DFT results

Calculations on Nb_Hf–F_i in monoclinic HfO2 (charge -2, spin 1, about C1 symmetry, nucleus: O with 3 Hf at 2.14 to 2.25 Å and 1 Nb at 2.19 Å, 2.19 Å from the atom with the most spin) with DD-PBE0 on HSE06 geometries yield a Fermi contact hyperfine coupling a_iso of ¹⁷O of 0.76 MHz, a uniaxial hyperfine constant b of the oxygen-17 nucleus (A∥ = a + 2b) of 2.02 MHz, a ¹⁷O quadrupole coupling constant of 1.02 MHz and a net unpaired spin inside the atomic Voronoi polyhedron of 0.065 electrons.

Calculations on Ir_Al in alpha-Al2O3 (charge -2, spin 1, about C3 symmetry, nucleus: O with 3 Al at 1.77 to 1.89 Å and 1 Ir at 2.13 Å, 2.13 Å from the atom with the most spin, mean of 3 alike) with r²SCAN on HSE06 geometries (remark: this charge is never the stable one; in a test radical the isotropic part was over 25% off the all-electron value) yield a Fermi contact hyperfine coupling a_iso of ¹⁷O of -25.4 MHz and a uniaxial hyperfine constant b of the oxygen-17 nucleus (A∥ = a + 2b) of -5.17 MHz.

With DD-PBE0 on HSE06 geometries, we obtain for Ge_Zr–V_O in monoclinic ZrO2 (charge +1, spin 1/2, on the O site with 3 Zr at a mean 2.09 Å, about C1 symmetry, nucleus: O with 1 Ge at 2.09 Å and 3 Zr at 2.15 to 2.29 Å, 2.09 Å from the atom with the most spin) (remark: this charge is never the stable one) a Fermi contact hyperfine coupling a_iso of ¹⁷O of -74.3 MHz, a uniaxial hyperfine constant b of the oxygen-17 nucleus (A∥ = a + 2b) of -15.8 MHz, a ¹⁷O quadrupole coupling constant of -2.77 MHz and a net unpaired spin inside the atomic Voronoi polyhedron of 0.103 electrons.